Simulation summary

FrMgCoF₆ in Imma, No. 74
functional: r²SCAN+U
electron density-of-states effective mass: 31 m_0
CB effective density of states at 300 K: 4.2e+21 cm⁻³
separation between the lowest conduction band and the next one of the same spin: 0.12 eV
hole effective mass: 14 m_0
m*_DOS,h: 16 m_0
N_V (300 K): 1.6e+21 cm⁻³